Relaxed structures from a DFT study of Al on C's site next to Si on C's site in C (Fd-3m)

They can include metastable forms and reference structures, such as a clean host or a free molecule. Learned potentials proposed many of the starting structures, and made any amorphous part.

A periodic cell (AlC254Si, charge +1), relaxed in HSE06:
256
Lattice="-7.0907 7.0907 7.0907 7.0907 -7.0907 7.0907 7.0907 7.0907 -7.0907" pbc="T T T"
C 6.202 6.201 -6.2
C 7.095 5.314 -5.315
C 5.318 7.091 -5.316
C 6.204 4.431 -4.432
C 4.433 6.206 -4.432
C 7.087 3.545 -3.545
C 5.319 5.318 -3.549
C 3.551 7.098 -3.546
C 2.667 2.666 -2.659
C 4.433 4.429 -2.666
C 7.966 4.434 -2.656
C 2.669 6.216 -2.663
C 6.203 6.204 -2.664
C 4.434 7.979 -2.663
C 2.66 9.75 -2.659
C 9.695 2.675 -2.61
C 3.547 1.773 -1.773
C 7.08 1.772 -1.77
C 5.316 3.54 -1.78
C 1.789 3.563 -1.773
C 3.55 5.315 -1.784
C 7.086 5.317 -1.778
C 5.318 7.088 -1.782
C 3.545 8.863 -1.776
C 1.776 10.633 -1.768
C 10.557 1.775 -1.724
C 8.828 3.552 -1.746
C 2.663 0.888 -0.882
C 6.198 0.887 -0.886
C 9.707 0.886 -0.85
C 0.916 2.689 -0.856
C 4.431 2.658 -0.888
C 7.955 2.659 -0.871
C 2.666 4.436 -0.887
C 6.2 4.421 -0.898
C 0.888 6.215 -0.884
C 4.431 6.189 -0.907
C 2.656 7.974 -0.896
C 0.886 9.748 -0.886
C 0.004 -0.004 0.007
C 3.547 -0.004 0.004
C 7.084 0.005 0.001
C 10.618 0.001 0.017
C 1.785 1.776 0.013
C 5.314 1.771 0
C 8.838 1.774 0.021
C 3.546 3.544 -0.001
C 7.079 3.541 0.003
C -0.001 3.563 0.017
C 1.77 5.317 -0.002
C 5.317 5.297 -0.025
C 3.539 7.065 -0.035
C 1.769 8.859 -0.003
C 0.004 10.633 0.004
C 6.204 6.168 0.844
C 4.415 7.928 0.832
C 6.207 -0.876 0.884
C 9.745 -0.886 0.894
C 0.89 0.888 0.891
C 4.431 0.886 0.888
C 7.965 0.89 0.897
C 11.515 0.887 0.895
C -0.887 2.666 0.895
C 2.664 2.66 0.892
C 6.197 2.657 0.889
C 9.743 2.66 0.893
C 0.885 4.436 0.894
C 4.43 4.426 0.881
C 7.976 4.424 0.882
C -0.891 6.216 0.897
C 2.65 6.195 0.878
C 0.876 7.974 0.884
C 2.664 9.728 0.892
C -0.887 9.75 0.888
C 0.894 11.517 0.892
C 5.315 7.042 1.694
C 3.498 8.738 1.726
C 3.557 -1.785 1.785
C 10.637 -1.771 1.774
C 7.116 -1.738 1.767
C 1.776 -0.004 1.775
C 5.318 0.003 1.773
C 8.866 0.012 1.778
C -0.001 1.773 1.775
C 3.547 1.772 1.775
C 7.083 1.774 1.778
C 10.633 1.777 1.778
C -1.777 3.548 1.778
C 1.771 3.544 1.774
C 5.313 3.541 1.77
C 8.862 3.544 1.775
C -0.012 5.315 1.778
C 3.537 5.31 1.765
C 7.09 5.301 1.755
C -1.774 7.098 1.778
C 1.737 7.065 1.767
C -0.004 8.863 1.773
C -1.772 10.634 1.775
C 1.785 10.624 1.785
C 6.253 -2.605 2.643
C 4.422 6.196 2.649
C 2.604 7.928 2.643
C 2.664 -2.664 2.681
C 9.755 -2.653 2.658
C 0.886 -0.886 2.661
C 4.434 -0.882 2.662
C 7.992 -0.865 2.659
C -0.887 0.886 2.659
C 2.66 0.886 2.659
C 6.202 0.89 2.662
C 9.752 0.893 2.661
C -2.66 2.659 2.661
C 0.884 2.658 2.659
C 4.431 2.657 2.659
C 7.975 2.659 2.661
C -0.893 4.429 2.661
C 2.653 4.426 2.658
C 6.203 4.423 2.652
C -2.66 6.206 2.661
C 0.865 6.189 2.659
C -0.891 7.979 2.662
C -2.658 9.75 2.659
C 0.882 9.747 2.662
C 7.139 -3.466 3.543
C 1.769 -1.769 3.55
C 5.321 -1.754 3.548
C 8.884 -1.748 3.545
C 0 0 3.543
C 3.545 0.003 3.546
C 7.093 0.01 3.546
C -1.773 1.773 3.544
C 1.772 1.771 3.542
C 5.318 1.774 3.546
C 8.863 1.776 3.547
C -3.544 3.543 3.547
C -0.008 3.54 3.544
C 3.542 3.541 3.541
C 7.09 3.543 3.546
C -1.777 5.318 3.547
C 1.747 5.297 3.545
C 5.305 5.304 3.533
C 3.466 7.042 3.543
C -3.544 7.091 3.546
C -0.01 7.088 3.546
C -1.774 8.863 3.546
C 1.754 8.86 3.548
C -3.541 10.639 3.541
C 3.498 -3.498 3.671
C 8.013 -2.616 4.432
C 2.656 -0.876 4.435
C 6.207 -0.873 4.435
C 0.886 0.887 4.426
C 4.434 0.89 4.43
C 7.977 0.892 4.431
C -0.889 2.657 4.428
C 2.661 2.657 4.425
C 6.204 2.659 4.432
C -2.66 4.431 4.432
C 0.874 4.421 4.428
C 4.424 4.423 4.431
C 7.98 4.427 4.43
C -4.428 6.2 4.43
C -0.892 6.204 4.431
C 2.616 6.168 4.432
C 6.193 6.165 4.421
C -2.659 7.977 4.432
C 0.872 7.974 4.435
C -0.891 9.747 4.43
C 6.244 -4.196 4.472
C 4.415 -2.605 4.481
C 4.196 7.937 4.472
C 7.097 -1.751 5.325
C 3.539 -1.738 5.344
C 1.773 0.005 5.312
C 5.318 0.01 5.321
C 8.864 0.006 5.314
C 0.002 1.772 5.308
C 3.551 1.774 5.311
C 7.09 1.775 5.318
C -1.773 3.545 5.315
C 1.775 3.541 5.307
C 5.318 3.543 5.318
C -3.543 5.314 5.322
C -0.006 5.317 5.314
C 3.527 5.301 5.318
C 7.094 5.311 5.322
C -5.311 7.087 5.322
C -1.776 7.091 5.318
C 1.751 7.084 5.325
C 7.144 -5.254 5.372
C 5.315 -3.466 5.367
C 5.253 7.037 5.372
C 6.193 -6.194 6.244
C 4.422 -4.422 6.212
C 2.65 -2.65 6.214
C 6.204 -2.616 6.241
C 0.888 -0.888 6.194
C 4.431 -0.865 6.22
C -0.883 0.883 6.191
C 2.669 0.89 6.193
C 6.203 0.892 6.205
C -2.657 2.656 6.2
C 0.901 2.659 6.183
C 4.433 2.659 6.203
C -4.426 4.426 6.212
C -0.884 4.434 6.194
C 2.654 4.424 6.204
C 6.202 4.427 6.208
C -6.204 6.204 6.205
C -2.658 6.204 6.205
C 0.875 6.202 6.207
C 4.401 6.174 6.234
C 5.305 -5.305 7.105
C 3.537 -3.538 7.099
C 1.77 -1.77 7.092
C 5.317 -1.748 7.112
C 0.006 -0.007 7.07
C 3.55 0.012 7.093
C 7.086 0.006 7.092
C -1.77 1.77 7.073
C 1.793 1.774 7.066
C 5.319 1.776 7.091
C -3.534 3.533 7.103
C 3.547 3.544 7.09
C 0.026 3.552 7.056
C -5.313 5.313 7.096
C -1.769 5.321 7.088
C 1.773 5.32 7.088
C 5.315 5.306 7.103
C 0.922 0.886 7.935
C -0.838 2.675 7.923
C 4.43 -2.653 7.983
C 2.666 -0.886 7.973
C 4.433 0.893 7.98
C 2.665 2.66 7.971
C -2.638 4.426 7.982
C 0.895 4.44 7.969
C 4.431 4.426 7.983
C -4.426 6.197 7.983
C 1.789 0 8.846
C 0.048 1.775 8.784
C -1.648 3.593 8.816
C 3.546 -1.771 8.865
C 3.55 1.777 8.861
C 1.78 3.553 8.856
C -0.846 0.846 9.515
C 2.664 -2.665 9.749
C 0.916 -0.916 9.72
C 2.667 0.887 9.743
C 0.894 2.669 9.74
Si -2.474 2.474 9.935
C 1.785 -1.785 10.633
C 0.053 -0.054 10.572
C 1.787 1.786 10.623
Al -1.194 1.194 11.215
C 0.925 0.897 11.512

A periodic cell (AlC254Si, net moment 1 μB), relaxed in r2SCAN:
256
Lattice="-7.1201 7.1201 7.1201 7.1201 -7.1201 7.1201 7.1201 7.1201 -7.1201" pbc="T T T"
C 6.232 6.205 -6.207
C 7.121 5.327 -5.325
C 5.34 7.116 -5.335
C 6.228 4.444 -4.443
C 4.449 6.231 -4.448
C 8.003 6.234 -4.443
C 6.227 8.011 -4.449
C 7.115 3.559 -3.556
C 5.337 5.339 -3.56
C 3.562 7.125 -3.56
C 7.114 7.124 -3.56
C 2.669 2.672 -2.67
C 4.446 4.448 -2.674
C 7.996 4.457 -2.664
C 2.673 6.238 -2.674
C 6.225 6.232 -2.672
C 4.45 8.012 -2.672
C 2.674 9.789 -2.669
C 9.739 2.694 -2.626
C 3.561 1.779 -1.78
C 7.111 1.784 -1.78
C 5.336 3.557 -1.785
C 8.865 3.569 -1.754
C 3.557 5.336 -1.789
C 7.112 5.342 -1.782
C 5.337 7.118 -1.786
C 3.561 8.899 -1.781
C 1.786 10.674 -1.774
C 10.617 1.78 -1.74
C 2.683 0.883 -0.882
C 6.226 0.898 -0.896
C 9.756 0.894 -0.861
C 0.908 2.664 -0.871
C 4.447 2.671 -0.892
C 7.99 2.675 -0.876
C 2.664 4.448 -0.895
C 6.223 4.443 -0.897
C 4.446 6.217 -0.905
C 2.67 8.007 -0.894
C 0.894 9.787 -0.885
C 0.901 13.328 -0.879
C 13.376 0.846 -0.82
C 3.567 -0.002 0.004
C 7.116 0.017 -0.01
C 10.669 0 0.013
C 1.801 1.78 0.022
C 5.336 1.784 -0.002
C 8.88 1.784 0.017
C 3.557 3.558 -0.002
C 7.108 3.558 0.003
C 1.774 5.337 -0.005
C 5.338 5.324 -0.017
C 3.558 7.099 -0.023
C 1.784 8.897 0.004
C 0.005 10.674 0.007
C 1.789 12.445 0.01
C 0.007 14.198 0.04
C 2.675 -0.895 0.896
C 6.235 -0.859 0.87
C 9.788 -0.887 0.895
C 0.897 0.883 0.904
C 4.451 0.897 0.889
C 8.002 0.9 0.896
C 11.569 0.89 0.892
C -0.89 2.672 0.889
C 2.678 2.668 0.899
C 6.223 2.672 0.892
C 9.787 2.673 0.892
C 0.884 4.448 0.885
C 4.447 4.446 0.885
C 8.008 4.445 0.888
C -0.895 6.238 0.894
C 2.663 6.221 0.884
C 6.229 6.202 0.86
C 0.885 8.007 0.891
C 4.441 7.97 0.856
C -0.89 9.789 0.894
C 2.687 9.773 0.908
C 0.898 11.559 0.901
C 7.145 -1.714 1.747
C 5.347 7.082 1.728
C 3.567 -1.78 1.788
C 10.679 -1.78 1.783
C 1.783 -0.002 1.788
C 5.339 0.017 1.774
C 8.906 0.016 1.782
C -0.001 1.779 1.782
C 3.563 1.784 1.784
C 7.115 1.785 1.783
C 10.682 1.784 1.781
C 1.777 3.558 1.778
C 5.336 3.557 1.778
C 8.901 3.559 1.78
C -0.01 5.336 1.778
C 3.555 5.335 1.776
C 7.121 5.324 1.768
C -1.781 7.125 1.783
C 1.756 7.099 1.779
C 3.539 8.795 1.76
C -0.002 8.9 1.782
C -1.782 10.676 1.786
C 1.79 10.672 1.795
C 6.276 -2.564 2.6
C 2.658 -2.657 2.692
C 9.79 -2.665 2.671
C 4.445 -0.866 2.666
C 8.024 -0.86 2.662
C 2.669 0.897 2.672
C 6.228 0.901 2.67
C 9.795 0.898 2.669
C -2.668 2.67 2.669
C 0.887 2.671 2.668
C 4.451 2.671 2.672
C 8.011 2.671 2.671
C -0.895 4.448 2.667
C 2.664 4.446 2.668
C 6.23 4.442 2.666
C -2.669 6.231 2.67
C 0.874 6.217 2.667
C 4.446 6.224 2.667
C 8.038 6.198 2.651
C -0.893 8.012 2.671
C 2.636 7.97 2.662
C -2.672 9.79 2.673
C 0.887 9.788 2.675
C 7.121 -3.444 3.512
C 5.327 -1.73 3.548
C 7.171 7.057 3.514
C 10.678 -3.559 3.559
C 1.763 -1.763 3.565
C 8.908 -1.76 3.558
C 3.553 0.017 3.56
C 7.122 0.016 3.558
C -1.781 1.78 3.558
C 1.777 1.784 3.557
C 5.341 1.786 3.562
C 8.902 1.784 3.561
C -3.555 3.556 3.56
C -0.006 3.557 3.557
C 3.557 3.557 3.557
C 7.121 3.557 3.561
C -1.781 5.339 3.558
C 1.762 5.324 3.559
C 5.332 5.325 3.552
C 8.918 5.321 3.559
C -3.556 7.116 3.561
C -0.007 7.118 3.558
C 3.507 7.082 3.568
C -1.783 8.9 3.56
C 1.767 8.901 3.565
C 3.481 -3.476 3.672
C 6.008 -4.047 4.229
C 8.016 -2.639 4.442
C 6.226 -0.867 4.447
C 0.883 0.898 4.447
C 4.449 0.901 4.449
C 8.011 0.897 4.45
C -0.892 2.669 4.446
C 2.671 2.672 4.444
C -2.664 4.444 4.449
C 0.882 4.443 4.444
C -0.893 6.232 4.446
C 6.224 6.189 4.445
C -2.67 8.011 4.448
C -0.895 9.789 4.449
C 4.379 -2.564 4.497
C 2.649 -0.859 4.456
C 6.232 2.671 4.453
C 4.445 4.442 4.451
C 8.017 4.44 4.451
C -4.428 6.205 4.453
C 2.639 6.202 4.45
C 0.881 8.01 4.451
C 4.271 7.967 4.5
C 8.893 -3.559 5.333
C 5.291 -3.444 5.342
C 7.118 -1.76 5.339
C 1.77 0.017 5.337
C 5.337 0.016 5.343
C 8.9 0.005 5.338
C -0.001 1.784 5.332
C 3.562 1.785 5.336
C 7.122 1.784 5.343
C -1.777 3.559 5.336
C 1.783 3.558 5.329
C 5.34 3.557 5.342
C -3.546 5.327 5.342
C -0.003 5.342 5.333
C 3.547 5.324 5.342
C 7.127 5.324 5.348
C -5.301 7.078 5.348
C -1.781 7.124 5.335
C 1.765 7.117 5.344
C 3.526 -1.714 5.366
C 5.293 7.057 5.392
C 7.27 -5.47 5.491
C 4.444 -4.439 6.222
C 2.656 -2.654 6.24
C 6.222 -2.639 6.236
C 0.886 -0.886 6.224
C 4.441 -0.86 6.245
C 8.008 -0.882 6.229
C -0.89 0.89 6.222
C 2.675 0.9 6.223
C 6.229 0.897 6.232
C -2.666 2.668 6.228
C 0.903 2.675 6.211
C 4.45 2.671 6.232
C -4.44 4.439 6.239
C 2.667 4.445 6.229
C 6.23 4.44 6.238
C -0.885 4.457 6.217
C -2.664 6.234 6.224
C 0.883 6.234 6.227
C 4.43 6.198 6.259
C 5.343 -5.336 7.124
C 3.556 -3.552 7.122
C 7.112 -3.559 7.114
C 1.774 -1.775 7.125
C 5.337 -1.76 7.129
C 0.003 -0.003 7.106
C 3.561 0.017 7.127
C 7.117 0.005 7.121
C -1.776 1.78 7.108
C 1.796 1.784 7.101
C 5.34 1.784 7.123
C -3.546 3.551 7.131
C 0.025 3.569 7.086
C 3.559 3.559 7.122
C 1.784 5.345 7.115
C 5.338 5.321 7.139
C -1.776 5.357 7.104
C 4.45 -2.665 8.011
C 2.674 -0.887 8.009
C 0.918 0.894 7.977
C 4.448 0.898 8.016
C -0.847 2.694 7.96
C 2.671 2.673 8.008
C 4.448 4.442 8.019
C -2.649 4.463 7.999
C 0.899 4.466 7.997
C 0.039 1.78 8.838
C -1.669 3.644 8.822
C 5.338 -3.559 8.899
C 3.562 -1.779 8.9
C 1.792 0 8.89
C 3.56 1.784 8.903
C 1.781 3.568 8.897
C -0.841 0.847 9.611
C 2.678 -2.678 9.789
C 2.671 0.89 9.79
C 0.881 2.681 9.785
Si -2.453 2.563 10.008
C 1.783 1.784 10.684
Al -1.125 1.327 11.336
C 0.959 0.846 11.597

A periodic cell (AlC254Si, net moment 1 μB), relaxed in HSE06:
256
Lattice="-7.0907 7.0907 7.0907 7.0907 -7.0907 7.0907 7.0907 7.0907 -7.0907" pbc="T T T"
C 7.093 5.303 -5.303
C 5.319 7.085 -5.313
C 6.204 4.424 -4.424
C 4.431 6.203 -4.429
C 7.97 6.207 -4.424
C 6.202 7.976 -4.43
C 7.087 3.542 -3.54
C 5.316 5.315 -3.544
C 3.549 7.095 -3.545
C 7.086 7.093 -3.545
C 5.318 8.862 -3.546
C 2.658 2.66 -2.658
C 4.429 4.428 -2.662
C 7.964 4.437 -2.653
C 2.664 6.211 -2.662
C 6.2 6.205 -2.66
C 4.433 7.977 -2.66
C 2.663 9.747 -2.658
C 9.699 2.68 -2.614
C 7.083 1.775 -1.772
C 5.315 3.541 -1.777
C 3.544 5.312 -1.781
C 7.083 5.319 -1.774
C 1.773 7.094 -1.775
C 5.316 7.088 -1.778
C 3.548 8.861 -1.773
C 1.78 10.629 -1.767
C 10.574 1.772 -1.732
C 8.829 3.553 -1.745
C 2.672 0.878 -0.879
C 6.201 0.893 -0.892
C 9.716 0.888 -0.856
C 0.907 2.653 -0.865
C 4.43 2.658 -0.888
C 7.958 2.662 -0.872
C 2.655 4.428 -0.891
C 6.199 4.423 -0.893
C 4.429 6.19 -0.901
C 2.66 7.973 -0.89
C 0.891 9.745 -0.881
C 2.67 11.51 -0.877
C 0.897 13.272 -0.875
C 13.32 0.84 -0.816
C 3.553 -0.004 0.004
C 7.088 0.015 -0.009
C 10.626 -0.002 0.013
C 1.794 1.771 0.022
C 5.315 1.775 -0.002
C 8.845 1.775 0.017
C 3.543 3.542 -0.002
C 7.08 3.542 0.004
C 1.768 5.314 -0.005
C 5.317 5.3 -0.017
C 8.858 5.322 0.005
C -0.002 7.094 0.001
C 3.544 7.068 -0.023
C 1.777 8.859 0.005
C 0.005 10.629 0.008
C 1.783 12.393 0.01
C 0.008 14.137 0.04
C 2.665 -0.893 0.893
C 6.21 -0.857 0.867
C 9.749 -0.885 0.892
C 0.894 0.878 0.9
C 4.433 0.891 0.886
C 7.97 0.895 0.893
C 11.522 0.885 0.889
C -0.886 2.66 0.886
C 2.669 2.656 0.896
C 6.199 2.659 0.889
C 9.748 2.66 0.889
C 0.881 4.428 0.883
C 4.429 4.426 0.882
C 7.976 4.425 0.885
C -0.89 6.211 0.891
C 2.653 6.194 0.881
C 6.205 6.174 0.857
C 4.425 7.935 0.853
C 0.882 7.973 0.888
C -0.886 9.747 0.891
C 2.677 9.731 0.905
C 0.895 11.51 0.898
C -0.884 13.269 0.91
C 7.118 -1.708 1.74
C 5.325 7.05 1.722
C 3.553 -1.775 1.781
C 10.636 -1.774 1.776
C 1.776 -0.004 1.781
C 5.318 0.014 1.767
C 8.87 0.015 1.775
C 0 1.77 1.774
C 3.55 1.775 1.778
C 7.086 1.777 1.777
C 10.639 1.775 1.774
C 1.771 3.542 1.771
C 5.315 3.541 1.772
C 8.866 3.542 1.773
C -0.009 5.312 1.771
C 3.541 5.311 1.769
C 7.093 5.3 1.761
C -1.773 7.095 1.776
C 1.749 7.068 1.772
C 3.524 8.754 1.751
C -0.001 8.861 1.776
C -1.773 10.63 1.78
C 1.784 10.626 1.788
C 6.251 -2.555 2.591
C 8.007 6.17 2.64
C 9.75 -2.656 2.66
C 2.647 -2.647 2.68
C 4.427 -0.864 2.655
C 7.992 -0.858 2.652
C 2.658 0.891 2.661
C 6.204 0.895 2.66
C 9.756 0.893 2.659
C -2.656 2.657 2.658
C 0.884 2.658 2.658
C 4.433 2.659 2.661
C 7.978 2.659 2.66
C -0.89 4.428 2.657
C 2.654 4.426 2.657
C 6.205 4.423 2.656
C -2.657 6.203 2.659
C 0.871 6.19 2.657
C 4.428 6.197 2.656
C 2.625 7.935 2.653
C -0.888 7.977 2.661
C -2.661 9.748 2.662
C 0.885 9.746 2.665
C 7.096 -3.431 3.495
C 8.873 -1.754 3.544
C 5.307 -1.727 3.535
C 3.539 0.014 3.546
C 7.094 0.014 3.544
C 1.77 1.775 3.543
C 5.32 1.777 3.547
C 8.867 1.775 3.547
C -3.539 3.539 3.545
C -0.005 3.541 3.543
C 3.544 3.541 3.542
C 7.093 3.541 3.547
C -1.772 5.315 3.544
C 1.755 5.3 3.545
C 5.31 5.302 3.538
C 8.882 5.297 3.544
C 7.143 7.027 3.499
C -3.541 7.085 3.547
C -0.006 7.088 3.544
C -1.774 8.862 3.546
C 1.757 -1.757 3.551
C 3.494 7.05 3.553
C 1.762 8.862 3.551
C 3.464 -3.461 3.66
C 5.984 -4.028 4.212
C 7.984 -2.63 4.425
C 2.639 -0.857 4.437
C 6.202 -0.866 4.43
C 0.88 0.893 4.429
C 4.432 0.895 4.431
C 7.979 0.892 4.432
C -0.887 2.657 4.429
C 2.661 2.659 4.426
C 6.207 2.658 4.435
C -2.652 4.424 4.432
C 0.879 4.423 4.427
C 4.428 4.423 4.433
C 7.984 4.421 4.433
C -4.408 6.178 4.435
C -0.888 6.205 4.428
C 2.629 6.174 4.433
C 6.199 6.164 4.427
C -2.658 7.976 4.43
C 0.878 7.975 4.434
C -0.89 9.747 4.431
C 4.363 -2.555 4.479
C 4.254 7.929 4.485
C 8.858 -3.546 5.312
C 5.268 -3.431 5.324
C 7.089 -1.755 5.317
C 3.512 -1.708 5.345
C 1.763 0.015 5.316
C 5.316 0.014 5.322
C 0 1.775 5.311
C 3.549 1.777 5.314
C 7.094 1.775 5.322
C -1.768 3.542 5.315
C 1.776 3.542 5.308
C 5.319 3.541 5.321
C -3.531 5.303 5.321
C -0.002 5.319 5.311
C 3.534 5.3 5.321
C 7.098 5.302 5.326
C -5.279 7.046 5.327
C -1.773 7.093 5.313
C 1.759 7.086 5.322
C -3.544 8.86 5.319
C 5.271 7.027 5.371
C 7.243 -5.449 5.471
C 4.427 -4.422 6.196
C 2.646 -2.645 6.215
C 6.197 -2.63 6.212
C 0.884 -0.885 6.199
C 4.425 -0.858 6.22
C 7.976 -0.88 6.204
C -0.885 0.884 6.197
C 2.665 0.895 6.198
C 6.204 0.892 6.207
C -2.654 2.655 6.204
C 0.901 2.662 6.185
C 4.432 2.659 6.206
C -0.881 4.437 6.192
C 2.657 4.425 6.204
C 6.205 4.421 6.212
C -2.652 6.207 6.198
C 0.881 6.206 6.202
C 4.412 6.17 6.235
C 5.322 -5.316 7.094
C 3.542 -3.539 7.093
C 7.084 -3.546 7.086
C 5.316 -1.754 7.101
C 0.004 -0.005 7.078
C 3.547 0.015 7.098
C -1.768 1.771 7.08
C 1.789 1.775 7.072
C 5.319 1.775 7.095
C -3.53 3.535 7.102
C 3.546 3.542 7.093
C 0.027 3.553 7.057
C -1.768 5.334 7.076
C 1.777 5.322 7.086
C 5.316 5.297 7.11
C 0.916 0.888 7.944
C -0.842 2.68 7.927
C 4.432 -2.656 7.978
C 2.665 -0.885 7.977
C 4.431 0.893 7.984
C 2.661 2.66 7.976
C -2.638 4.444 7.965
C 0.896 4.446 7.965
C 4.43 4.421 7.987
C 0.04 1.772 8.802
C -1.659 3.63 8.783
C 5.317 -3.546 8.863
C 3.549 -1.774 8.864
C 1.785 -0.002 8.853
C 3.546 1.775 8.867
C 1.775 3.551 8.861
C -0.833 0.838 9.573
C 2.668 -2.669 9.749
C 0.878 2.669 9.746
C 2.661 0.885 9.75
Si -2.441 2.55 9.968
C 1.776 1.775 10.641
C 3.544 3.544 10.635
Al -1.117 1.321 11.292
C 0.956 0.84 11.548
